HfZrNb2O8 [I-42m]
functional: GGA-PBEsol
V/N: 10.6 Å³ per atom

GeSiO4 [P2]
functional: rigid-ion Morse (force field)
V/N: 14.4 Å³ per atom